DFT results

Ca2AgAu4Zn3 (P-4m2); DFT (r2SCAN); ε$_{2}$ at 3 eV excluding the intraband (Drude) term 4.1; ε$_{2}$ at 5 eV excluding the intraband (Drude) term 5.4
KPdSn (C2/m); DFT (r2SCAN); ε$_{2}$ at 3 eV excluding the intraband (Drude) term 5.9; ε$_{2}$ at 5 eV excluding the intraband (Drude) term 4.1
CaMnIn$_{5}$ (P4/mmm); DFT (r2SCAN); ε$_{2}$ at 0.5 eV excluding the intraband (Drude) term 70; ε$_{2}$ at 0.75 eV excluding the intraband (Drude) term 52; ε$_{2}$ at 1 eV excluding the intraband (Drude) term 55; ε$_{2}$ at 1.25 eV excluding the intraband (Drude) term 37; ε$_{2}$ at 1.5 eV excluding the intraband (Drude) term 32; ε$_{2}$ at 2 eV excluding the intraband (Drude) term 26
Bi$_{2}$AsP (R3m); r²SCAN+rVV10; ε$_{2}$ at 0.5 eV excluding the intraband (Drude) term 0.01; ε$_{2}$ at 0.75 eV excluding the intraband (Drude) term 2.2; ε$_{2}$ at 1 eV excluding the intraband (Drude) term 14; ε$_{2}$ at 1.25 eV excluding the intraband (Drude) term 17; ε$_{2}$ at 1.5 eV excluding the intraband (Drude) term 14; ε$_{2}$ at 2 eV excluding the intraband (Drude) term 16
Mg$_{6}$AuIn$_{2}$ (P$\bar{6}$2m); DFT (r2SCAN); ε$_{2}$ at 3 eV excluding the intraband (Drude) term 8.5; ε$_{2}$ at 5 eV excluding the intraband (Drude) term 1.7
SrIrGa (P$\bar{6}$m2); DFT (r2SCAN); ε$_{2}$ at 0.5 eV excluding the intraband (Drude) term 66; ε$_{2}$ at 0.75 eV excluding the intraband (Drude) term 29; ε$_{2}$ at 1 eV excluding the intraband (Drude) term 10; ε$_{2}$ at 1.25 eV excluding the intraband (Drude) term 6.4; ε$_{2}$ at 1.5 eV excluding the intraband (Drude) term 9.1; ε$_{2}$ at 2 eV excluding the intraband (Drude) term 23
CaMgGa$_{2}$Al$_{2}$ (P$\bar{3}$m1); DFT (r2SCAN); ε$_{2}$ at 3 eV excluding the intraband (Drude) term 13; ε$_{2}$ at 5 eV excluding the intraband (Drude) term 5.9
Ba$_{2}$Ag$_{5}$Zn$_{3}$ (P$\bar{4}$m2); DFT (r2SCAN); ε$_{2}$ at 3 eV excluding the intraband (Drude) term 5.1; ε$_{2}$ at 5 eV excluding the intraband (Drude) term 4.2